Simulation summary

S on Si's site next to interstitial Cl in diamond cubic Si [Fd-3m] (charge 0, spin 1/2, about Cs symmetry, nucleus: S with 2 Si at 2.18 Å, part of the defect, 3.28 Å from the atom with the most spin) was studied in PBEsol on HSE06 geometries (remark: the sign means little, as η is near 1), where its ³³S NQCC equals -18.9 MHz.
S on O's site in bixbyite In2O3 [Ia-3] (charge +1, spin 1/2, about C1 symmetry, nucleus: S with 4 In at 2.36 to 2.81 Å and 1 O at 2.38 Å, part of the defect and with the most spin) was studied in DD-PBE0 on HSE06 geometries (remark: this charge is never the stable one), where its ³³S NQCC equals -25.3 MHz and its Voronoi spin population of the atom equals 0.425 electrons.
Oxygen-site sulfur in monoclinic HfO$_{2}$ (charge -1, spin 1/2, on the O site with 3 Hf at a mean 2.08 Å, about C1 symmetry, nucleus: S with 3 Hf at 2.37 to 2.52 Å and 2 O at 2.66 to 2.70 Å, part of the defect, 2.39 Å from the atom with the most spin) was studied in r²SCAN on HSE06 geometries, where its ³³S NQCC equals -6.83 MHz and its Voronoi spin population of the atom equals 0.014 electrons.
Within HSE06 hybrid DFT, nitrogen-site sulfur in β-Si$_{3}$N$_{4}$ (charge -2, spin 1/2, on the N site with 3 Si at a mean 1.74 Å, about C1 symmetry, nucleus: S with 2 Si at 2.21 to 2.22 Å, part of the defect, 2.21 Å from the atom with the most spin) (remark: this charge is never the stable one) is found to have a ³³S NQCC of 13.8 MHz, an asymmetry parameter η of 0.22, a Voronoi spin population of the atom of 0.137 electrons, a PAW-sphere s spin population of the atom of 0.003 electrons, a N$_{p}$↑ − N$_{p}$↓ in the atom's PAW sphere of 0.081 electrons and an atomic d spin population ρ$_{d}$ (PAW sphere) of 0.004 electrons.